Computed values

compound; system; method; remark; shortest Zr-O bond distance [Å]; maximum Zr–O bond length [Å]; r(Zr_surf–Br_ads) [Å]
bare monoclinic ZrO2(-111); "surface Zr atom (bonded to 6 O, and to Br of the adsorbate; 1.3 Å below the adsorbate-free surface's top heavy atom) beside reacted HBr (split into Br (on Zr) and H (on O)), coverage 0.75 per nm²"; r²SCAN+rVV10; other products may be lower; 2.05; 2.24; 2.76